First-principles data

## AgAuZr2 (Pmm2), at the lattice parameters of Zr2AuZn
DFT (PBEsol) results
DOS within ~0.2 eV of E_F: 1.031 states/eV per atom
Fermi velocity averaged over the Fermi surface: 3.297 10⁵ m/s
ħω_p (directional average): 4.818 eV
product of resistivity and electron mean free path, averaged over directions: 9.205 10⁻¹⁶ Ω m²